Simulation summary

| formula | space group | system | method | result |
|---|---|---|---|---|
| intermetallic NbCo2Pt | No. 123 | +2% uniaxial strain parallel to [110] | r²SCAN | magnetic moment 0.23 μB per atom |
| Pb2TiSnO6 (lead titanium tin oxide) | No. 25 | biaxial ε_∥ = -1%, (001) plane | GGA-PBE | energy relative to the unstrained cell 0.497 meV/atom; mean in-plane stress, positive in tension -0.336 GPa |